First-principles data

N-niobium pentoxide, under biaxial strain of -3.6% in the (001) plane
functional: HSE06 hybrid DFT
computed Eg (direct): 3.756 eV
strain energy per atom: 47.71 meV atom⁻¹
average in-plane stress (σxx + σyy)/2 (tensile > 0): -14.77 GPa
experiment: unstrained Nb2O5 (orthorhombic, Pbam): band gap = 3.5 eV

orthorhombic C3H5N3O8 (space group Cmc21)
functional: evGW0@PBEsol
computed Eg (direct): 7.952 eV

tetragonal Mg4SSe2Te (space group I-42m)
functional: r2SCAN meta-GGA
heat of formation: -1.40 eV/atom

Rb2KHoF6 (space group I4/m)
functional: DFT (PBEsol)
average volume per atom: 19.5 A^3/atom

Ta6ON5 (space group I4/mmm)
functional: PBEsol+SOC
average DOS within approximately ±0.4 eV of the Fermi level: 0.513 states/eV per atom

cubic yttrium sesquicarbide (space group I-43d), under 8 GPa
functional: PET-OMat-S (machine-learned potential)
average volume per atom: 13.2 A^3/atom

Sc2S2Se (space group R-3m)
functional: r2SCAN+D3(BJ)
elastic stiffness c13: 13.48 GPa
elastic stiffness c33: 48.84 GPa
elastic stiffness c44: 8.91 GPa
Poisson's ratio (Hill): 0.272

orthorhombic AgY (space group Cmcm)
functional: HSE12s
average DOS within approximately ±0.2 eV of the Fermi level: 0.737 states/eV per atom
avg. Fermi velocity vF: 3.520 10⁵ m/s
G_VRH: 15.93 GPa
modulus of elasticity (Hill average): 43.95 GPa
Poisson's ratio (Hill): 0.380
vL (polycrystal): 3.558 km s⁻¹